Computed values

According to B3LYP-D4/C-PCM, the second activated complex formed as water breaks the Si–Ge bond of SiF3-Ge(SiH3)3 (a cluster mimicking SiGe) in an aqueous medium (3 further explicit waters, in pure water, associative path; at this point: Si-Ge breaks) has an internuclear distance of the scissile Si–Ge bond to the leaving group of 3.104 Å and a magnitude of the imaginary vibrational frequency of 76 cm^-1.

At the B3LYP-D4/C-PCM level, the fourth intermediate in the aqueous cleavage of the Si-Ge bond of SiF3-Ge(GeH3)3 (a cluster model of SiGe) by OH⁻ (3 further explicit waters, etchant at 1 mol/L, associative path; at this point: with the bond broken and a new group on the center) shows an internuclear distance of the scissile Si–Ge bond to the leaving group of 5.144 Å.